[ωB97M-V/C-PCM//B3LYP-D4] the aqueous cleavage of the Si-N bond of SiF3-NHSiF3 (a cluster model of silicon nitride) by OH⁻, 3 further explicit waters, etchant at 1 mol/L, associative path (remark: this method missed its lab check): ΔG(separated reactants → reactant complex) at 25 °C = -39.5 kJ mol⁻¹, G_rel of the 1st TS (Si–O formation with 2-fold H transfer, 25 °C, separated reactants as reference) = -6.5 kJ mol⁻¹, free-energy difference at 25 °C (first intermediate, an adduct, minus separated reactants) = -108.5 kJ mol⁻¹, ΔG(separated reactants → adduct Int2) at 25 °C = -73.3 kJ mol⁻¹, G(TS3) − G(separated reactants) at 25 °C for Si–N bond breaking with 2 H transfers = -23.8 kJ mol⁻¹, ΔGPC relative to isolated reactants (T = 25 °C) = -123.6 kJ mol⁻¹
[LC-ωPBE-D3(BJ)/SMD//B3LYP-D4] Si-O bond breaking by OH⁻(aq) in SiO₂ modeled as a SiF₃-OSiH₃ cluster, no additional explicit H2O molecules, 1 mol/L etchant, associative route (remark: this method missed its lab check; with so few waters the separated reactants lie too high, so the etchant seems too reactive): ΔG(separated reactants → reactant complex) at 25 °C = 18.0 kJ mol⁻¹, ΔG(INT) vs. separated reactants (adduct, 25 °C) = -134.6 kJ mol⁻¹, Gibbs free energy of TS2 (Si–O bond cleavage with H transfer) relative to the separated reactants at 25 °C = -36.9 kJ mol⁻¹, ΔGPC relative to isolated reactants (T = 25 °C) = -89.2 kJ mol⁻¹
[PBE0-D3(BJ)/SMD//B3LYP-D4] the aqueous oxidation of the Ge-Si bond of Ge(OH)F2-SiH3 (a cluster model of SiGe) by peracetic acid, 3 further explicit waters, etchant at 1 mol/L, multistep oxidation (remark: this method missed its lab check): ΔG(separated reactants → reactant complex) at 25 °C = 19.5 kJ mol⁻¹, Gibbs energy of the first intermediate relative to the separated reactants (with the bond broken and nothing in its place, 25 °C) = 2.0 kJ/mol, free energy at 25 °C of the second activated complex (2 hydrogen transfers) relative to the sum of the individual reactant free energies = 1.7 kJ mol⁻¹, free-energy change at 25 °C from the separated reactants to the second intermediate (in which the bond is broken and the site left vacant) = -14.0 kJ mol⁻¹, Gibbs energy of the third transition state relative to the separated reactants (2 Ge-O bonds form, O-O breaks and H transfer, 25 °C) = 22.5 kJ/mol, ΔGPC relative to isolated reactants (T = 25 °C) = -406.7 kJ mol⁻¹
[ωB97M-V/C-PCM//B3LYP-D4] H₂PO₄⁻-mediated Si–N bond breaking in the Si(NHSiH₃)(NH₂)₂-NH₂ cluster model of silicon nitride in water, plus 3 explicit H2O, etchant conc. 1 M, proceeding associatively (remark: this method missed its lab check): ΔG(separated reactants → reactant complex) at 25 °C = 27.9 kJ mol⁻¹, ΔG of TS1 for Si-O bond formation at 25 °C with respect to the separate reactants = 40.4 kJ mol⁻¹, ΔG(INT) vs. separated reactants (adduct, 25 °C) = -4.5 kJ mol⁻¹, Gibbs energy of the Si–N cleavage transition state (TS2) at 25 °C measured from the reactants at infinite separation = -8.0 kJ mol⁻¹, ΔGPC relative to isolated reactants (T = 25 °C) = -35.7 kJ mol⁻¹
[ωB97M-V/SMD//B3LYP-D4] the aqueous cleavage of the Mo-O bond of MoO2(OH)-OMoO2OH (a cluster model of MoO3) by HF2⁻, 4 further explicit waters, etchant at 1 mol/L, a path on which the metal first binds the new group (remark: this method missed its lab check; includes the metal's uptake of water; the metal may hold too few waters; forms with a further bridge, which can be much lower, were left out): ΔG(separated reactants → reactant complex) at 25 °C = -9.2 kJ mol⁻¹, ΔG of TS1 for Mo-F bond formation at 25 °C with respect to the separate reactants = 2.8 kJ mol⁻¹, ΔG(INT1) at 25 °C relative to separated reactants (scissile bond intact, incoming non-water ligand coordinated to the metal) = -40.6 kJ mol⁻¹, Gibbs free energy ΔG at 25 °C of the second transition state, in which the Mo–F bond forms and hydrogen is transferred, referenced to infinitely separated reactants = -14.8 kJ mol⁻¹, ΔG of the second intermediate vs. separated reactants (bond intact, new ligand other than H2O on the metal, 25 °C) = -42.2 kJ mol⁻¹, G(TS3, H transfer) − G(isolated reactants) at 25 °C = -34.2 kJ mol⁻¹
[r2SCAN-D4/SMD//B3LYP-D4] Si-H bond scission in SiH₃-H by OH⁻ with N(CH₃)₄⁺ in water, 3 additional explicit water molecules, 1 M preassociated etchant, associative pathway (remark: this method missed its lab check): ΔG(separated reactants → reactant complex) at 25 °C = 22.0 kJ mol⁻¹, ΔG of TS1 for Si-O bond formation at 25 °C with respect to the separate reactants = 42.3 kJ mol⁻¹, free-energy difference at 25 °C (first intermediate, an adduct, minus separated reactants) = 33.3 kJ mol⁻¹, ΔG of the second intermediate vs. separated reactants (bond broken, new group bound to the center, 25 °C) = 27.4 kJ mol⁻¹, ΔGPC relative to isolated reactants (T = 25 °C) = -66.7 kJ mol⁻¹
[PBE0-D3(BJ)/SMD//B3LYP-D4] the aqueous cleavage of the Mo-N bond of MoO2(OH)-NHMoO2OH (a cluster model of the oxidised surface of a nitride of Mo) by HF2⁻, 3 further explicit waters, etchant at 1 mol/L, a path on which the metal first binds the new group (remark: this method missed its lab check; includes the metal's uptake of water; the metal may hold too few waters; forms with a further bridge, which can be much lower, were left out): ΔG(separated reactants → reactant complex) at 25 °C = -23.5 kJ mol⁻¹, ΔG of TS1 for Mo-F bond formation at 25 °C with respect to the separate reactants = 2.2 kJ mol⁻¹, free energy at 25 °C of the intermediate with the bond unbroken and a new non-aqua ligand on the metal centre, relative to the isolated reactants = -20.1 kJ mol⁻¹, Gibbs energy of the Mo–N cleavage transition state (TS2) at 25 °C measured from the reactants at infinite separation = -23.7 kJ mol⁻¹, ΔGPC relative to isolated reactants (T = 25 °C) = -87.5 kJ mol⁻¹
[PBE0-D3(BJ)/SMD//B3LYP-D4] aqueous-phase reaction of HF and H₃O⁺ with the Si cluster model SiH₂F-SiH₃ that breaks the Si–Si bond, 3 additional explicit water molecules, 1 M preassociated etchant, associative pathway (remark: this method missed its lab check): ΔG(separated reactants → reactant complex) at 25 °C = 31.5 kJ mol⁻¹, ΔG(INT) vs. separated reactants (adduct, 25 °C) = 47.0 kJ mol⁻¹, G_rel(TS2) for Si-Si scission and H transfer (T = 25 °C, isolated reactants = 0) = 119.7 kJ mol⁻¹, ΔGPC relative to isolated reactants (T = 25 °C) = -67.5 kJ mol⁻¹
[ωB97M-V/SMD//B3LYP-D4] cleavage of the Si–O bond in the Zr silicate model cluster SiF₃-OZr(OH)₃ by aqueous HF₂⁻, plus 3 explicit H2O, etchant conc. 1 M, proceeding associatively (remark: this method missed its lab check; includes the metal's uptake of water; the metal may hold too few waters; forms with a further bridge, which can be much lower, were left out): ΔG(separated reactants → reactant complex) at 25 °C = -38.6 kJ mol⁻¹, ΔG of TS1 for Si-F bond formation at 25 °C with respect to the separate reactants = -31.8 kJ mol⁻¹, free-energy difference at 25 °C (first intermediate, an adduct, minus separated reactants) = -69.3 kJ mol⁻¹, free energy of the hydrogen-transfer transition state TS2 with respect to the isolated reactants at 25 °C = -42.4 kJ mol⁻¹, ΔG(separated reactants → adduct Int2) at 25 °C = -52.5 kJ mol⁻¹, free energy of the Si–F bond-forming transition state TS3 relative to the isolated reactants at 25 °C = -32.0 kJ mol⁻¹
[DLPNO-CCSD(T)/CBS//B3LYP-D4 plus ωB97M-V/SMD solvation] the aqueous cleavage of the Si-Si bond of SiH3-SiH3 (a cluster model of silicon) by HF, 2 further explicit waters, etchant at 1 mol/L, associative path (remark: this method missed its lab check): ΔG(separated reactants → reactant complex) at 25 °C = 30.5 kJ mol⁻¹, G_rel of the 1st TS (Si–F formation with 2-fold H transfer, 25 °C, separated reactants as reference) = 131.4 kJ mol⁻¹, ΔG(INT) vs. separated reactants (adduct, 25 °C) = 125.2 kJ mol⁻¹, G_rel(TS2) for Si-Si scission and H transfer (T = 25 °C, isolated reactants = 0) = 131.0 kJ mol⁻¹, ΔGPC relative to isolated reactants (T = 25 °C) = -59.5 kJ mol⁻¹
[ωB97M-V/SMD//B3LYP-D4] aqueous-phase hydrolysis of the In-P linkage by H₃O⁺ in the In(OH)₂(H₂O)-PH₂ cluster representing InP, no explicit water beyond the model, etchant concentration 1 mol·L⁻¹, hydrolysis mechanism (remark: this method missed its lab check; includes the metal's uptake of water; the metal may hold too few waters; with so few waters the separated reactants lie too high, so the etchant seems too reactive): ΔG(separated reactants → reactant complex) at 25 °C = -95.3 kJ mol⁻¹, TS1 free energy relative to the separate reactants at 25 °C (2 H transfers) = 21.7 kJ mol⁻¹, G(intermediate) − G(separated reactants) at 25 °C (bond intact, no new metal-bound group other than water) = -52.7 kJ mol⁻¹, ΔGPC relative to isolated reactants (T = 25 °C) = -24.2 kJ mol⁻¹
[r2SCAN-D4/SMD//B3LYP-D4] oxidation of the Ge–Si bond in SiGe (modeled by the cluster GeH(SiH₃)₂-SiH₃) by H₂O₂ combined with NH₃ in aqueous solution, microsolvated by 3 additional waters, 1 M etchant with its components preassociated, oxidation via a stepwise route (remark: this method missed its lab check): ΔG(separated reactants → reactant complex) at 25 °C = 33.0 kJ mol⁻¹, ΔG of TS1 for Si-O bond formation at 25 °C with respect to the separate reactants = 56.4 kJ mol⁻¹, ΔG(INT) vs. separated reactants (bond intact, 25 °C) = 48.0 kJ mol⁻¹, Gibbs energy of the second transition state relative to the separated reactants (Ge-O forms, Ge-Si breaks, O-O breaks and 2 H transfers, 25 °C) = 48.1 kJ/mol, ΔGPC relative to isolated reactants (T = 25 °C) = -380.7 kJ mol⁻¹
[ωB97M-V/C-PCM//B3LYP-D4] the aqueous cleavage of the Sn-O bond of Sn(OH)3-OSi(OH)3 (a cluster model of a silicate of Sn) by F⁻, 3 further explicit waters, etchant at 1 mol/L, a path on which the metal first binds the new group (remark: this method missed its lab check; includes the metal's uptake of water; the metal may hold too few waters; forms with a further bridge, which can be much lower, were left out): ΔG(separated reactants → reactant complex) at 25 °C = -69.4 kJ mol⁻¹
[ωB97M-V/C-PCM//B3LYP-D4] the aqueous cleavage of the Ge-O bond of Ge(OH)3-OSiH3 (a cluster model of SiGe's oxide) by HF2⁻, 2 further explicit waters, etchant at 1 mol/L, associative path (remark: this method missed its lab check): ΔG(separated reactants → reactant complex) at 25 °C = 0.0 kJ mol⁻¹, ΔG of TS1 for Ge-F bond formation at 25 °C with respect to the separate reactants = 15.6 kJ mol⁻¹, ΔG(INT) vs. separated reactants (adduct, 25 °C) = -2.6 kJ mol⁻¹, Gibbs free energy of TS2 (Ge–O bond cleavage with H transfer) relative to the separated reactants at 25 °C = 31.5 kJ mol⁻¹, ΔGPC relative to isolated reactants (T = 25 °C) = -12.6 kJ mol⁻¹
[PBE0-D3(BJ)/SMD//B3LYP-D4] reaction of the F⁻ anion with Si(GeH₃)(OH)F–GeH₃ (model compound for SiGe) that cleaves the Si–Ge linkage in water, plus 3 explicit H2O, etchant conc. 1 M, proceeding associatively (remark: this method missed its lab check): ΔG(separated reactants → reactant complex) at 25 °C = 14.4 kJ mol⁻¹, free-energy difference at 25 °C (first intermediate, an adduct, minus separated reactants) = 8.3 kJ mol⁻¹, Gibbs energy of the Si–Ge cleavage transition state (TS2) at 25 °C measured from the reactants at infinite separation = 32.9 kJ mol⁻¹, ΔG of the second intermediate vs. separated reactants (bond broken, new group bound to the center, 25 °C) = 16.5 kJ mol⁻¹, G(TS3, H transfer) − G(isolated reactants) at 25 °C = 17.8 kJ mol⁻¹, ΔGPC relative to isolated reactants (T = 25 °C) = -71.8 kJ mol⁻¹
[ωB97M-V/SMD//B3LYP-D4] aqueous cleavage of the Si-H bond of SiH-H on an edge of a ten-atom cage cut from silicon and capped with H, as on a (100) face (a cluster model of silicon) by OH⁻ with N(CH3)4⁺, 3 additional explicit water molecules, 1 M preassociated etchant, associative pathway (remark: this method missed its lab check): ΔG(separated reactants → reactant complex) at 25 °C = 25.0 kJ mol⁻¹, ΔG of TS1 for Si-O bond formation at 25 °C with respect to the separate reactants = 42.8 kJ mol⁻¹, free-energy difference at 25 °C (first intermediate, an adduct, minus separated reactants) = 9.8 kJ mol⁻¹, Gibbs energy of the Si–H cleavage transition state (TS2) at 25 °C measured from the reactants at infinite separation = 51.0 kJ mol⁻¹, ΔG of the second intermediate vs. separated reactants (bond broken, new group bound to the center, 25 °C) = 44.7 kJ mol⁻¹, ΔGPC relative to isolated reactants (T = 25 °C) = -59.2 kJ mol⁻¹
[LC-ωPBE-D3(BJ)/SMD//B3LYP-D4] Ge-H bond of GeH₃-H oxidized by aqueous H₂O₂ in the presence of F⁻, 3 extra explicit H2O, preassociated etchant at 1 mol/L, concerted oxidation (remark: this method missed its lab check): ΔG(separated reactants → reactant complex) at 25 °C = 17.6 kJ mol⁻¹, transition-state Gibbs free energy relative to separated reactants, Ge-O and H-O formation, Ge-H and O-O cleavage and H transfer at 25 °C = 186.3 kJ mol⁻¹, ΔGPC relative to isolated reactants (T = 25 °C) = -337.3 kJ mol⁻¹
[ωB97M-V/C-PCM//B3LYP-D4] the aqueous cleavage of the Ge-Ge bond of Ge(GeH3)(OH)2-GeH3 (a cluster model of germanium) by F⁻, 4 further explicit waters, etchant at 1 mol/L, associative path (remark: this method missed its lab check): ΔG(separated reactants → reactant complex) at 25 °C = 16.5 kJ mol⁻¹, ΔG of TS1 for Ge-F bond formation at 25 °C with respect to the separate reactants = 35.4 kJ mol⁻¹, free-energy difference at 25 °C (first intermediate, an adduct, minus separated reactants) = 22.6 kJ mol⁻¹, relative Gibbs energy of TS2 (Ge-Ge cleavage, 25 °C, separated reactants = 0) = 87.4 kJ mol⁻¹, ΔG of the second intermediate vs. separated reactants (bond broken, new group bound to the center, 25 °C) = 83.9 kJ mol⁻¹, G(TS3, H transfer) − G(isolated reactants) at 25 °C = 95.1 kJ mol⁻¹
[ωB97M-V/SMD//B3LYP-D4] the aqueous cleavage of the Si-N bond of Si(OSiH3)3-NHSiH3 (a cluster model of silicon oxynitride) by HF with HCl, 3 further explicit waters, etchant at 1 mol/L, its parts already together, associative path (remark: this method missed its lab check): ΔG(separated reactants → reactant complex) at 25 °C = 17.8 kJ mol⁻¹, G_rel of the 1st TS (Si–F formation with 2-fold H transfer, 25 °C, separated reactants as reference) = 33.9 kJ mol⁻¹, ΔG(INT) vs. separated reactants (adduct, 25 °C) = -6.9 kJ mol⁻¹, Gibbs energy of the Si–N cleavage transition state (TS2) at 25 °C measured from the reactants at infinite separation = 8.7 kJ mol⁻¹, ΔGPC relative to isolated reactants (T = 25 °C) = -64.0 kJ mol⁻¹
[ωB97M-V/C-PCM//B3LYP-D4] splitting in aqueous solution, by the F⁻ anion with the NH₄⁺ cation, of the Si–N bond in the Si(NH₂)(OH)₂-NHSiH₃ cluster used to model silicon nitride, 3 additional explicit water molecules, 1 M preassociated etchant, associative pathway (remark: this method missed its lab check): ΔG(separated reactants → reactant complex) at 25 °C = 26.4 kJ mol⁻¹, ΔG of TS1 for Si-F bond formation at 25 °C with respect to the separate reactants = 43.5 kJ mol⁻¹, free-energy difference at 25 °C (first intermediate, an adduct, minus separated reactants) = 21.6 kJ mol⁻¹, free energy of the hydrogen-transfer transition state TS2 with respect to the isolated reactants at 25 °C = 44.7 kJ mol⁻¹, ΔG(separated reactants → adduct Int2) at 25 °C = 13.3 kJ mol⁻¹, Gibbs free energy change from the isolated reactants to the third transition state (coupled Si-N cleavage and H transfer) at 25 °C = 20.6 kJ mol⁻¹
[ωB97M-V/SMD//B3LYP-D4] Si-N bond breaking by H₂PO₄⁻(aq) in SiCN modeled as a Si(CH₃)(NH₂)₂-NHSiH₃ cluster, plus 3 explicit H2O, etchant conc. 1 M, proceeding associatively (remark: this method missed its lab check): ΔG(separated reactants → reactant complex) at 25 °C = 13.1 kJ mol⁻¹, ΔG of TS1 for Si-O bond formation at 25 °C with respect to the separate reactants = 27.0 kJ mol⁻¹, free-energy difference at 25 °C (first intermediate, an adduct, minus separated reactants) = -15.5 kJ mol⁻¹, free energy of the hydrogen-transfer transition state TS2 with respect to the isolated reactants at 25 °C = 7.6 kJ mol⁻¹, ΔG(separated reactants → adduct Int2) at 25 °C = -10.4 kJ mol⁻¹, TS3 free energy vs. free reactants (Si-N bond rupture, 25 °C) = 8.2 kJ mol⁻¹
[ωB97M-V/SMD//B3LYP-D4] aqueous-phase Ge–Si bond scission in the SiGe cluster model Ge(SiH₃)(OH)₂-SiH₃ by HF in the presence of acetic acid, 3 additional explicit water molecules, 1 M preassociated etchant, associative pathway (remark: this method missed its lab check): ΔG(separated reactants → reactant complex) at 25 °C = 15.3 kJ mol⁻¹
[PBE0-D3(BJ)/SMD//B3LYP-D4] reaction of the F⁻ anion with SiF₃–OSi(OH)₃ (model compound for SiO₂) that cleaves the Si–O linkage in water, no additional explicit H2O molecules, 1 mol/L etchant, associative route (remark: this method missed its lab check; with so few waters the separated reactants lie too high, so the etchant seems too reactive): ΔG(separated reactants → reactant complex) at 25 °C = -54.0 kJ mol⁻¹, ΔG of TS1 for Si-F bond formation at 25 °C with respect to the separate reactants = -48.7 kJ mol⁻¹, ΔG(INT) vs. separated reactants (adduct, 25 °C) = -110.4 kJ mol⁻¹, ΔGPC relative to isolated reactants (T = 25 °C) = 32.3 kJ mol⁻¹
[r2SCAN-D4/SMD//B3LYP-D4] Ge-Ge bond-breaking attack of OH⁻(aq) on the Ge(GeH₃)(OH)₂-GeH₃ cluster model of germanium, with 1 more explicit water and 1 M etchant, adduct-forming associative path (remark: this method missed its lab check; with so few waters the separated reactants lie too high, so the etchant seems too reactive): ΔG(separated reactants → reactant complex) at 25 °C = -18.4 kJ mol⁻¹, activation free energy ΔG‡ from the isolated reactants to TS1 at 25 °C (H transfer with formation of the Ge-O bond) = 7.8 kJ mol⁻¹, free-energy difference at 25 °C (first intermediate, an adduct, minus separated reactants) = 3.1 kJ mol⁻¹, relative Gibbs energy of TS2 (Ge-Ge cleavage, 25 °C, separated reactants = 0) = 23.9 kJ mol⁻¹, ΔG of the second intermediate vs. separated reactants (bond broken, new group bound to the center, 25 °C) = 16.1 kJ mol⁻¹, G(TS3, H transfer) − G(isolated reactants) at 25 °C = 32.2 kJ mol⁻¹